{"formula": "NaC2N3", "sg": "P21/c, No. 14", "xc": "r²SCAN", "electron band mass [m_e]": 8.60}
{"formula": "ErTmH2I4", "sg": "P-6m2, No. 187", "xc": "r²SCAN+rVV10", "electron band mass [m_e]": 0.75}
{"formula": "LaCrO4F", "sg": "C2/m, No. 12", "xc": "r²SCAN", "electron band mass [m_e]": 2.40}
{"formula": "Tl2IrF6", "sg": "P-3m1, No. 164", "xc": "r²SCAN", "electron band mass [m_e]": 42.00}